MACE-MPA-0 (machine-learned potential) gives Ta8Ru3Zn (space group P4/mmm) a c44 of 87.90 GPa and a Voigt-Reuss-Hill Poisson ratio ν_VRH of 0.380.
PBEsol gives Ga₃Li (space group Pm3̄m, cubic) a density of 5.646 g/cm³, a mean distance to the closest neighbouring atom of 2.822 Å, a lattice parameter a of 3.991 Å and an average distance from the Li site to its 12 nearest neighbors of 2.822 Å.
r2SCAN gives Sn₃S₂Te (space group Immm, orthorhombic) an E_f of -0.30 eV/atom.
vdW-DF gives cinnabar (HgS) (space group P3221) (+4.5% shear strain between [1-100] and [11-20]) a mh* (harmonic average over directions) of 0.975 m0, a strain energy per atom of 2.547 meV atom⁻¹ and a shearing stress (τ) of 0.762 GPa.
HSE06 gives GeSnC (space group Ima2, orthorhombic) a calculated VBM–CBM gap of 0.00 eV.
r2SCAN gives SnInNi₃S₂ (space group R3̄m, rhombohedral) ((0001)-plane biaxial strain: -0.75%) a (0001) out-of-plane strain of 0.504 %.
r2SCAN gives BiTeSe3 (space group P21/m) (at 0.5 GPa) a mean atomic volume of 31.6 Å³/atom.
GFN1-xTB (tight binding) predicts that ZnPb₄Se₂Te₃ (space group I4mm, tetragonal) has a mean atomic volume of 28.0 Å³/atom.
RPA@r2SCAN predicts that Mo₂LaSi₂C (space group P4/mmm, tetragonal) has an E_f of -0.46 eV/atom.
MACE-MPA-0 (machine-learned potential) gives AlNi₆Cr (space group P4/mmm, tetragonal) a mean atomic volume of 11.2 Å³/atom.
LDA gives Cs2Ag3I2Br3 (space group C2/m) an E_f of -1.19 eV/atom.
PET-OMat-S (machine-learned potential) predicts that NiSrGe₂ (space group Cmcm, orthorhombic) ((010)-plane biaxial strain: -2.4%) has a mean atomic volume of 19.6 Å³/atom.
r2SCAN predicts that Mo₅Nb₃ (space group P4/mmm, tetragonal) has an average DOS within approximately ±0.2 eV of the Fermi level of 0.475 states/eV per atom.
DD-PBE0 predicts that CF₄ (space group Fdd2, orthorhombic) has a calculated VBM–CBM gap of 16.84 eV.
PBEsol+SOC predicts that CoIr₉Ru₂ (space group P4/mmm, tetragonal) (remark: doubtful) has a net spin moment of 0.05 Bohr magnetons per atom.
r2SCAN predicts that AlGa₄N₂As₃ (space group R3m, rhombohedral) has a mean atomic volume of 17.7 Å³/atom.